the gas-phase dissociative electron attachment e⁻ + WCl5(NCO) → WCl5 + NCO⁻
functional: PBE0-D3(BJ)//ωB97X-D3(BJ)
remark: not checked against measurements
thermochemical threshold at 0 K: -0.71 eV

pristine W(110), reaction EtI → C2H5* + I* (EtI = iodoethane), A = 1.13 nm² per cell
functional: rev-vdW-DF2//r2SCAN+rVV10
remark: not checked against measurements
reaction energy to the adsorbed products, relative to the separated reactants: -3.28 eV

Mo in Im-3m, Mn migration by the vacancy mechanism, path: the lowest for long-range travel, on Mo's site, paired with a vacancy of Mo
functional: RPBE
remark: a rival form or path lies close; a doubtful electronic state; the same calculation in PBEsol missed its lab check
migration volume ΔV_m = ∂E_m/∂P: -0.8 Å^3
rate of change of the diffusion barrier with equibiaxial tensile strain in the (110) plane, lowest value over orientations: -32 meV/%
rate of change of the diffusion barrier with equibiaxial tensile strain in the (110) plane, highest value over orientations: 51 meV/%
min. dE_m/dε over orientations (uniaxial stress ∥ [100], tensile ε > 0): -5 meV/%
max. dE_m/dε over orientations (uniaxial stress ∥ [100], tensile ε > 0): 12 meV/%

bare, unpassivated (110) RuAl, Ru atom (bonded to 7 C, and to 2 Al and 2 Ru of the surface) of intact adsorbed Ru(EtCp)2, adsorbate coverage of 1.00 per nm²
functional: r2SCAN ΔSCF on r2SCAN+rVV10 geometries
remark: not checked against measurements; partly dissociated, with a bond stretched by over 18%; at best metastable, as a reacted form is lower; less sure for a transition metal in a compound
core-level Ru 3d5/2 binding-energy shift (relative to Ru bonded to 10 C in gaseous Ru(EtCp)2, after adding the adsorbate-free surface's work function): -1.06 eV
initial-state part of the Ru 3d5/2 shift (relative to Ru bonded to 10 C in gaseous Ru(EtCp)2, after adding the adsorbate-free surface's work function): 1.80 eV
final-state (screening) part of the Ru 3d5/2 shift (relative to Ru bonded to 10 C in gaseous Ru(EtCp)2, after adding the adsorbate-free surface's work function): -2.86 eV